Simulation summary

When Nb2Mg (I4/mmm) is calculated with PBEsol, the elastic Debye temperature is 336.2 K.
We ran r2SCAN on VCr2AlB4 (Pmmm) and found that its elastic Debye temperature is 1009 K.
We ran PET-OMat-S (machine-learned potential) on SnSi5 (P2/c) and found that its elastic Debye temperature is 458.8 K.
When Sc4PbAsTe2 (P2/m) is calculated with PBEsol, the elastic Debye temperature is 291.9 K.
We ran PBEsol on Mg5VO6 (C2/m) and found that its elastic Debye temperature is 860.7 K.
We ran r2SCAN on Sc6ZrTiO2 (Cm) and found that its elastic Debye temperature is 440.6 K.
We ran PBEsol on CuGa2PS2 (I-4m2) and found that its elastic Debye temperature is 383.5 K.
When TlZnSbBr6 (P312) is calculated with PBEsol, the elastic Debye temperature is 117.6 K.
When MgSc2SiSe6 (R-3) is calculated with PBEsol, the elastic Debye temperature is 282.5 K.
We ran PBEsol on Li3VS3Te (R3m) and found that its elastic Debye temperature is 161.6 K.
We ran SOGGA on VAu3 (Pm-3m) (cell parameters taken from VPt3) (remark: doubtful) and found that its elastic Debye temperature is 204.8 K.
We ran MACE-MPA-0 (machine-learned potential) on MnFePtCo (Imm2) and found that its elastic Debye temperature is 379.8 K.